revTPSS run on zinc-blende Si0.5Ge0.5, (110) surface, 5.9 Å film, hydrogen-capped finished: ionization potential (IP) = 4.82 eV
DFT (LDA) run on ScSbSe2Te (R3m), atomically thin sheet, 1 layer (remark: doubtful) finished: electron affinity (EA) = 5.21 eV